Simulation summary

Mn substituting for Si at the (110) twin boundary in MnP-type NiSi, substituting for Si 1.0 Å from the boundary plane, one solute atom per 0.68 nm² by r2SCAN (remark: not checked against measurements) → segregation energy from a substitutional site in bulk NiSi (negative if bound) 0.03 eV
S substituting for Si at the coincidence interface of Pnma NiSi(010) with two sheets of graphene, area per solute 1.13 nm², commensurate at 4:21 surface cells, twist angle of 12.6°, in-plane strains of 2.4% and 1% in the graphene by rev-vdW-DF2 (remark: not checked against measurements; an idealized interface, with no sites tried inside the graphene) → segregation energy from a substitutional site in bulk NiSi (negative if bound) (most stable site) -1.80 eV